Calculated properties

| Compound | Case | Theory | Remark | Result |
|---|---|---|---|---|
| AlMe3 adsorbed on bare monoclinic WO3(001) | undissociated, 0.92 molecules/nm² | r2SCAN+rVV10 | the gap nearly closes, so it's sensitive to the cell and method; at best metastable, as a reacted form is lower in r2SCAN+rVV10 | shortest bond from adsorbate Al to surface O 1.92 Å; largest change in Al-C bond length on adsorption 0.054 Å; largest change in C-H bond length on adsorption 0.011 Å |
| Al₂Cl₆ adsorbate on a hydroxylated α-Al₂O₃(0001) surface with a bridging OH coverage of 15.3 per nm² | undissociated, 0.73 molecules/nm² | r2SCAN+rVV10 | partly dissociated, with a bond stretched by over 18% | shortest bond from adsorbate Al to surface O 1.91 Å; shortest hydrogen bond (O-H···Cl, from the surface's H to the acceptor) 2.13 Å; largest change in Al-Cl bond length on adsorption 3.280 Å |
| AlMe2(OiPr) adsorbed on amorphous SiO2 with 4.1 Si-CH3 per nm² | undissociated, 0.69 molecules/nm² | r2SCAN+rVV10 | one small patch, and a learned potential made the glass | shortest bond from adsorbate Al to surface O 1.85 Å; shortest bond from adsorbate O to surface Si 1.76 Å; largest change in Al-O bond length on adsorption 0.152 Å; largest change in C-O bond length on adsorption 0.051 Å; largest change in Al-C bond length on adsorption -0.017 Å |
| AlMe3 adsorbed on TiN(111), with a full layer of O in the places of the next N, and H on one O in three | undissociated, 1.08 molecules/nm² | rev-vdW-DF2 | an idealized termination | shortest bond from adsorbate Al to surface O 1.94 Å |